First-principles data

* ordered PbZr₀.₅Ti₀.₅O₃ [No. 160], lead-site iridium, substitutional site 3a, coordination number 9 with O ligands, mean bond length at the site 2.77 Å: r2SCAN meta-GGA Bader charge of the Ir atom (defect charge +4) 2.16 e, Bader charge of the Ir atom (defect charge +2) 1.57 e, Bader charge of the Ir atom (defect charge +1) 1.23 e, Bader charge of the Ir atom (defect charge 0) 0.87 e, Bader charge of the Ir atom (defect charge -1) 0.51 e